crystal  system  theory  remark  result
bare amorphous HfO2  tricarbonyl(trimethylenemethane)ruthenium adsorbed on a full inhibitor layer of (dimethylamino)trimethylsilane (bound by SiMe3(NMe2) → SiC3H9* + C2H6N*; 0.8 per nm²), 1.19 nm² cell, gas at 10 Pa  transition-state theory on optB88-vdW//r²SCAN+rVV10  not checked against measurements; one patch of a glass that a learned potential made; with estimated vibrations  log10 of the equilibrium fractional coverage by the intact molecule, ignoring reactions (250 °C) -2.7
pristine Si–Co–Si trilayer-terminated CoSi2(111)  reaction MoO2Cl2 → MoO2Cl* + Cl* at a full inhibitor layer of (dimethylamino)trimethylsilane (bound by SiMe3(NMe2) → SiC5H14N* + H*; 2.7 per nm²), 1.10 nm² supercell  r²SCAN+rVV10  not checked against measurements; the inhibitors move aside, over an unknown barrier  reaction energy (from the separated reactants to the adsorbed products) -1.80 eV
model of the native oxide film on cobalt, wurtzite CoO(0001) with bridging OH at a surface density of 5.7 nm⁻²  reaction C4H9S* + H2O → BuSH + OH* at a full inhibitor layer of butanethiol (bound by BuSH + OH* → C4H9S* + H2O; 5.7 per nm²), 1.40 nm² supercell, gas pressure 10 Pa  transition-state theory on HSE06-D3(BJ)//r²SCAN+rVV10  r2SCAN+rVV10 missed its lab check on layers' densities and losses; includes a rearrangement of the surface; may be too slow, as its settled product isn't used  log10 of the net rate per site in s⁻¹, ignoring competing reactions (150 °C) -11.1; log10 of the net rate per site in s⁻¹, ignoring competing reactions (250 °C) -7.7; log10 of the net rate per site in s⁻¹, ignoring competing reactions (350 °C) -5.4; log10 of the net rate per site in s⁻¹, ignoring competing reactions (450 °C) -3.8
Si0.5Ge0.5(100), with OH on each dimer's Si and H on its Ge, on alternate sides of the row  reaction O-H* + MoO2Cl2 → O-MoO2Cl* + HCl, 1.22 nm² cell  r²SCAN+rVV10  one random arrangement of the alloy  H-Cl distance at the transition state (a bond that the reaction forms) 1.51 Å; Mo-O distance at the transition state (a bond that the reaction forms) 1.96 Å; O-H distance at the transition state (a bond that the reaction breaks) 1.25 Å; Mo-Cl distance at the transition state (a bond that the reaction breaks) 2.97 Å; lower bound on the transition state's imaginary frequency 552 cm-1; zero-point correction to the transition-state energy (relative to the separated reactants) -0.11 eV
bare (110) face of molybdenum  reaction [C8H17O3P]H* + MoO2Cl2 → [C8H17O3P]MoOCl2(OH)* at a full inhibitor layer of octylphosphonic acid (bound by OctPO3H2 → PC8H18O3* + ½ H2; 5.9 per nm²), less one molecule per cell,, 1.54 nm² supercell  r²SCAN+rVV10  an unconfirmed saddle; other bonds change too; the reference layer relaxed to a lower form  Bader charge of the reacting H atom at the transition state 0.66 e; Bader charge of the reacting Mo atom at the transition state 2.11 e
bare NiSi(010), in the setting Pnma, whose b is the shortest axis  reaction [C4H9S]* + Hf(NMe2)4 → NMe2* + [C4H9S]Hf(NMe2)3 (Hf(NMe2)4 = tetrakis(dimethylamido)hafnium) at a full inhibitor layer of butanethiol (bound by BuSH → C4H9S* + H*; 4.4 per nm²), less one molecule per cell,, 1.13 nm² cell  optB88-vdW//r²SCAN+rVV10  not checked against measurements; crowded by its periodic images; from a constrained structure, not a true saddle; the reference layer relaxed to a lower form; the slab has a lower form  activation barrier (from the adsorbed state) 2.19 eV
bare W(110)  dicarbonyl(methylcyclopentadienyl)(nitrosyl)molybdenum adsorbed on a full inhibitor layer of aniline (bound by aniline → C6H6N* + ½ H2; 2.7 per nm²), 1.48 nm² cell  transition-state theory on rev-vdW-DF2//r²SCAN+rVV10  not checked against measurements; with estimated vibrations  Arrhenius activation energy of molecular desorption (250 °C) 0.64 eV; log10 of the rate constant of molecular desorption in s⁻¹ (150 °C) 10.2; log10 of the rate constant of molecular desorption in s⁻¹ (250 °C) 11.7; log10 of the rate constant of molecular desorption in s⁻¹ (350 °C) 12.7
clean TiN(100) surface  MoCl5 adsorbed on a full inhibitor layer of pentanenitrile (bound by BuCN → C5H8N* + ½ H2; 2.8 per nm²), 1.78 nm² supercell  r²SCAN+rVV10  not checked against measurements  molecular adsorption energy (negative if bound) -3.78 eV
OH-terminated amorphous SiO2 (4.1 OH nm⁻²)  reaction C2F3O2* + H2O → CF3COOH + OH* at a full inhibitor layer of CF3COOH (bound by CF3COOH + OH* → C2O2F3* + H2O; 3.4 per nm²), 1.45 nm² supercell  optB88-vdW//r²SCAN+rVV10  r2SCAN+rVV10 missed its lab check on layers' densities and losses; one patch of a glass that a learned potential made; the slab has a lower form  reaction energy (from the separated reactants to the adsorbed products) -0.47 eV; reaction energy (from the separated reactants to the separated products) 0.49 eV; reaction energy (from the separated reactants to the separated products, with the surface annealed) 0.14 eV; desorption energy of the gaseous product 0.96 eV
bare Ru(0001)  reaction Co(CO)3(NO) → Co(CO)3* + NO* at a full inhibitor layer of (dimethylamino)trimethylsilane (bound by SiMe3(NMe2) → SiC5H14N* + ½ H2; 1.9 per nm²), 1.57 nm² cell  r²SCAN+rVV10  not checked against measurements; the inhibitors move aside, over an unknown barrier  reaction energy (from the separated reactants to the adsorbed products) -3.66 eV
amorphous WO3 with 4.1 OH per nm² (a model of tungsten's native oxide)  reaction Si(nPr)(OMe)3 → Si(nPr)(OMe)2* + OMe* (Si(nPr)(OMe)3 = trimethoxy(propyl)silane), 1.46 nm² cell, gas at 10 Pa  transition-state theory on optB88-vdW//r²SCAN+rVV10  r2SCAN+rVV10 missed its lab check on sticking probabilities; a higher saddle may lie on the way; an unconfirmed saddle; from a constrained structure, not a true saddle; one patch of a glass that a learned potential made; with estimated vibrations  log10 of the rate constant of the reaction from the adsorbed state in s⁻¹ (250 °C) 1.1
OH-terminated amorphous Al2O3 (7.2 OH nm⁻²)  reaction O-H* + SiHCl3 → O-SiHCl2* + HCl, 1.11 nm² supercell  r²SCAN+rVV10  this method missed its lab check on barriers; a lower path may exist; an adduct forms first, over the path's highest saddle; one patch of a glass that a learned potential made; the slab has a lower form  transition-state energy of an earlier step on adsorption (relative to the separated reactants) -0.42 eV
bare (111) face of copper  (benzene)(1,3-cyclohexadiene)ruthenium adsorbed on a full inhibitor layer of aniline (bound by aniline → C6H6N* + ½ H2; 5.4 per nm²), 1.48 nm² supercell  rev-vdW-DF2//r²SCAN+rVV10  not checked against measurements  molecular adsorption energy (negative if bound) -0.42 eV
OH-terminated amorphous InGaZnO4 (6.9 OH nm⁻²)  reaction O-H* + HfCp(NMe2)3 → O-Hf(C5H5)(NMe2)2* + HNMe2 (HfCp(NMe2)3 = (cyclopentadienyl)tris(dimethylamido)hafnium), 1.16 nm² supercell  r²SCAN+rVV10  one patch of a glass that a learned potential made; the slab has a lower form  length of the new Hf-O bond in the product 1.91 Å
Si(100)-(2×1) surface with one OH and one H per dimer and all OH groups aligned on one side of the row  reaction Ru(tmm)(CO)3 → Ru(tmm)(CO)2* + CO (Ru(tmm)(CO)3 = tricarbonyl(trimethylenemethane)ruthenium) at a full inhibitor layer of (dimethylamino)trimethylsilane (bound by SiMe3(NMe2) + H* → SiC3H9* + C2H7N; 3.4 per nm²), less one molecule per cell,, 1.18 nm² supercell, gas pressure 10 Pa  transition-state theory on HSE06-D3(BJ)//r²SCAN+rVV10  not checked against measurements; from a constrained structure, not a true saddle; with estimated vibrations  log10 of the net rate per site in s⁻¹, ignoring competing reactions (150 °C) -15.8; log10 of the net rate per site in s⁻¹, ignoring competing reactions (250 °C) -12.8; log10 of the net rate per site in s⁻¹, ignoring competing reactions (350 °C) -10.8
bare (0001) face of cobalt  reaction CoCp(CO)2 → Co(C5H5)(CO)* + CO* (CoCp(CO)2 = dicarbonyl(cyclopentadienyl)cobalt) at a full inhibitor layer of (dimethylamino)trimethylsilane (bound by SiMe3(NMe2) → SiC5H14N* + ½ H2; 2.0 per nm²), 1.47 nm² supercell  r²SCAN+rVV10  not checked against measurements  reaction energy (from the separated reactants to the adsorbed products) -1.89 eV